Calculated properties

Task: estimate the PBEsol on rescaled r²SCAN geometries result for a pair of hydrogen and nitrogen interstitials in Nb (Im-3m, no. 229) (108-site supercell, 2.58 Å apart, sharing 2 host neighbours, H beside 4 Nb, N beside 6 Nb) (remark: not checked against measurements; the interaction reaches far, so further shells and periodic images may matter).
Answer: E_bind (> 0 attractive, < 0 repulsive) -0.097 eV

Task: estimate the DLPNO-CCSD(T)/CBS//B3LYP-D4 plus ωB97M-V/SMD solvation result for NH2O⁻ attack on cluster-modeled low-k organosilicate (Si(OH)2F-CH3) in water with Si-C bond rupture (3 further explicit waters, etchant at 1 mol/L, associative path) (remark: this method missed its lab check; B3LYP-D4 and ωB97M-V disagree, so the saddle may be misplaced).
Answer: Gibbs free energy of activation ΔG‡ at 25 °C for the greatest climb from the reactants or any previously reached minimum 154.9 kJ mol⁻¹ and log10 of the pseudo-first-order Eyring rate constant per bond in s⁻¹ at 25 °C and 1 mol/L etchant -14.3

Q: What does HISS give for a substitutional S impurity at the O site (SO) in HfZrO4 (Pc, no. 7) (on the O site with 2 Hf + 2 Zr neighbours at a mean 2.19 Å, net spin 1 μB at charge +5 and 0 μB at charge +4, in a metastable form at charge +4) (remark: it has rearranged away from the named sites; one charge is never the lowest (negative U); an unsure charge correction; a lower structure may be missing; the host also self-traps holes; such values missed their lab check)?
A: The Franck-Condon photoionization energy for hole release from charge +5 is 3.96 eV.

Task: estimate the HSE06-D3(BJ)//r²SCAN+rVV10 result for the etch step (*O)2Si(CH3)2 + HF(g) + NH3(g) → (*O)SiF(CH3)2 + *OH + NH3(g) (HF breaking the Si-O back bond, with NH3 as the proton's relay) on amorphous SiO2 slab with 4.1 Si-bound CH3 groups per nm² of surface (at the Si that starts bonded to O at 1.64, O at 1.65, C at 1.84 and C at 1.85 Å, whose 1.64 Å bond breaks, 1.45 nm² cell) (remark: not checked against measurements; one patch of a glass that a learned potential made; one site of one small amorphous model).
Answer: energy of co-adsorption of both molecules prior to reaction (exothermic negative) -1.21 eV and energy of the separated products relative to the separated reactants for the best site found -1.21 eV

Task: estimate the r²SCAN molecular dynamics result for a PKA on the Si sublattice of SiC (P6_3mc, no. 186) (4H polytype, on one of the polytype's inequivalent sites, bonded to 4 C, 192-atom cell at 0 K, kicked about 3° off [11-20], 37° from pointing at a bonded neighbour, on a line that passes 0.2 Å from the Si atom 3.1 Å ahead, one trajectory after a recoil of 56.3 eV).
Answer: PKA displacement magnitude Δr(t = 415.22 fs) 2.25 Å and PKA displacement magnitude Δr(t = 618.98 fs) 0.11 Å

Task: estimate the r²SCAN with a full core hole result for an O atom (neighbours Ga at 1.84 Å (which has 4 O), Zn at 2.03 Å (5 O), Zn at 2.04 Å (5 O), Zn at 2.04 Å (4 O)) in a-GaZnO (Ga:Zn = 1:2) (defect-free, quenched sample 1, 1 eV broadening, energy scale calibrated to ZnO's measured peak) (remark: not checked against measurements; a learned potential made the glass).
Answer: O K-edge σ_abs at peak 1 of 2 1.04 Mb and oxygen K-edge photoabsorption cross section at peak 2 of 2 0.61 Mb

Q: What does HSE06 on r²SCAN geometries give for an O atom (bonded to 2 In and 2 Zn; 2.75 Å from the defect) at an O vacancy with one H 3.4 Å away (charge -1; as H on metal; the missing O was bonded to 3 In and 1 Zn; the metals nearest to the vacant site are In at 1.7 Å, Zn at 2.0 Å, Zn at 2.2 Å, Zn at 2.7 Å and Zn at 3.0 Å) in amorphous In-Zn oxide (In:Zn = 1:3) (remark: such values missed their lab check; a learned potential made the glass; it may ionize in a larger cell; metals trap two of the electrons, and in HSE06 such forms are almost never as stable as charge +1; the sign means little, as η is near 1)?
A: The ¹⁷O NMR quadrupolar coupling parameter C_Q is -1.94 MHz.

Task: estimate the DFT (PBEsol) result for the band of the symmetric C-H stretch of CH3 bonded to Si (3 modes per cell) at the reacting site after the step SiMe3(NMe2) → SiMe3* + NMe2* on θ_O = 0.5 ML on Mo(110), threefold hollow sites, (2×1) (1.1 nm² cell) (remark: not checked against measurements; the product may have lower forms).
Answer: per-cell infrared absorption intensity for light polarized normal to the surface 3.5 km/mol

Q: What does a mean-field microkinetic model on rev-vdW-DF2 (worse than guessing on published processes) give for thermal ALD of CuAl on Al/Cu-terminated η2-CuAl(001) (axes b < c < a) from Cu(P(CH3)3)Cp, then AlI3, then H2 (doses: 10 Pa for 2 s then 100 Pa for 10 s then 100 Pa for 10 s, with 5 s purges) (remark: this model missed its lab check; the precursor already loosens a ligand as it lands; the model has no sink for the precursor's carbon, so any that stays limits growth; self-limited growth, off the film's composition)?
A: The net Al gain per ALD cycle at a substrate temperature of 100 °C is 0.00 atoms/nm² and the net Cu gain per ALD cycle at a substrate temperature of 100 °C is 0.85 atoms/nm².

Q: What does detailed balance with unit sticking on RPBE//rev-vdW-DF2 give for SiH2Br2 adsorbed on Mo/Si-terminated tetragonal MoSi2(110) (remark: the same calculation in rev-vdW-DF2 missed its lab check on binding energies; some starts fell apart, so it may be short-lived)?
A: The log10(k_d/s⁻¹) for desorption at 200 °C is 7.7.

Q: What does RPBE on rescaled r²SCAN geometries give for an extra H atom in amorphous Ti42C17N41 (in one cell, at the most stable site, with nearby atoms C 1.10, N 2.11, N 2.48 Å away, without zero-point energy) (remark: not checked against measurements; a learned potential made the glass)?
A: The absorption energy per atom at the most stable site relative to H2 gas is -0.29 eV.

Q: What does DD-PBE0 on HSE06 geometries give for a defect pair of a substitutional W impurity at the Hf site and a substitutional Zr impurity at the Hf site (WHf–ZrHf) in monoclinic HfO2 (charge +1, spin 1/2, about C1 symmetry, nucleus: Hf with 7 O at 2.03 to 2.24 Å, 3.3 Å from the atom with the most spin)?
A: The atomic spin population (Voronoi partitioning) is 0.001 electrons.